We ran HSE06 (relaxed in HSE06) on missing oxygen atom in amorphous In-Ga oxide with an In-to-Ga atomic ratio of 1:2 (180-atom sample no. 8, Fermi level at the conduction band minimum, against ½O2) (remark: a learned potential made the glass; not checked against measurements) and found that its formation energy at the most stable site in charge state 0 is 2.37 eV. When an In atom (neighbours O at 2.13, 2.13, 2.16 and 2.20 Å; nearest metal Zn at 2.82 Å; 3.67 Å from the defect) with the most spin in its sphere at an O vacancy holding one H (charge 0; as H on metal; the missing O was bonded to 1 In, 2 Ga and 1 Zn; nearest metals Ga at 1.8 Å, In at 2.5 Å, Ga at 2.6 Å, Zn at 2.6 Å and Zn at 3.3 Å) in low-density amorphous InGaZnO4 (5.53 g/cm³) is calculated with LAK on r2SCAN geometries (remark: not checked against measurements; a learned potential made the glass; it may ionize in a larger cell; the isotropic part lacks core polarization; this form is never the stable one in HSE06), the A_iso(¹¹⁵In) is 4645 MHz, the principal hyperfine parameter A_ii of ¹¹⁵In (smallest in magnitude) is 4540 MHz, the second-strongest principal hyperfine coupling to the indium-115 nucleus is 4544 MHz and the principal value of A(¹¹⁵In) with the largest magnitude is 4849 MHz. We ran ωB97M-V//r2SCAN+rVV10 on the reaction BuPO3H2 → PC4H10O3* + H* (BuPO3H2 = butylphosphonic acid) on AlN(0001) with 0.75 ML NH2 + 0.25 ML NH3 on the surface Al atoms (1.00 nm² cell) (remark: not checked against measurements; the polar slab has an unscreened field) and found that its ΔE, separated reactants → adsorbed products is -1.51 eV. We ran r2SCAN-D4//ωB97X-D3(BJ) on the gas-phase dissociative ionization e⁻ + GeMe3(NMe2) → GeMe3 + NMe2⁺ + 2 e⁻ (remark: not checked against measurements; a ground state's spin is unsure; the ion is taken intact, though it has a lower isomer) and found that its thermodynamic threshold (T = 0 K) is 11.55 eV. We ran detailed balance with unit sticking on RPBE//rev-vdW-DF2 on CH3CN adsorbed on Ni/Si-terminated NiSi(010) (axes b < a < c) (remark: the same calculation in rev-vdW-DF2 missed its lab check on binding energies) and found that its log10 k_des(200 °C) in s⁻¹ is 6.9, its log10 k_des(300 °C) in s⁻¹ is 8.6 and its log10 k_des(400 °C) in s⁻¹ is 9.8. When gaseous SnMe2I (name: iododimethyltin) is calculated with ωB97M-V//ωB97X-D3(BJ) (remark: not checked against measurements), the IE_v is 7.65 eV, the adiabatic ionisation potential (AIP) is 6.82 eV and the EA (adiabatic) is 2.46 eV. We ran unimolecular rate theory on PBE0-D3(BJ) on gaseous SiH3OCH3 (10 Pa in 100 Pa of N2) (remark: the same calculation in ωB97M-V missed its lab check on main-group rates) and found that its log10 of the summed rate of all one-step unimolecular decomposition pathways in s⁻¹ at 100 °C is -22.1, its log10 of the summed rate of all one-step unimolecular decomposition pathways in s⁻¹ at 200 °C is -14.6, its log10 of the summed rate of all one-step unimolecular decomposition pathways in s⁻¹ at 300 °C is -9.6, its log10 of the summed rate of all one-step unimolecular decomposition pathways in s⁻¹ at 400 °C is -6.1 and its temperature at which the total single-step unimolecular decomposition rate constant reaches 0.01 s⁻¹ is 575 °C. When a shorted capacitor of tetragonal (P4mm) PbTiO3 (001) between TiN(001) electrodes (16 cation planes thick, ending in TiO2 below and PbO above, rock-salt TiN strained to fit the film, abrupt single-domain model, at the bottom electrode) is calculated with spin-polarized r2SCAN+rVV10 on geometries relaxed without spin (remark: the same calculation in r2SCAN+rVV10 missed its lab check; the electrode is strained by up to 8.1%; sensitive to the k-mesh; carriers spilled into the film in r2SCAN+rVV10, so barriers and fields reflect a pinned band edge, not the interface; includes any change in the interface's bonding), the electron barrier change ΔΦ_n upon polarization switching (away from the electrode minus toward it) is 0.23 eV.